First-principles data

We ran r²SCAN+U on monoclinic NiO₄W (space group #14) and found that its formation energy is -1.85 eV per atom. As measured, NiO4W (P2/c) has a formation enthalpy of -1128.4 kJ/mol (298 K).
We ran r2SCAN on orthorhombic CoCuHfRh (space group #47) and found that its μ_0M is 0.17 T and its spin polarization ratio at the Fermi level is -82 %.